First-principles data

Cs3NaIrO4 (space group #15); r2SCAN meta-GGA; calculated min. direct gap: 1.18 eV; calculated Eg^SOC: 1.04 eV
RbCeNiF6 (space group #163); HSE06 hybrid DFT; calculated min. direct gap: 4.29 eV
AgZnGaTe3 (space group #8); HSE06 hybrid DFT; calculated min. direct gap: 0.98 eV; calculated Eg^SOC: 0.83 eV; calculated smallest direct gap including spin–orbit coupling (SOC): 0.83 eV
KRuO3 (space group R-3); HSE06 hybrid DFT; calculated min. direct gap: 2.20 eV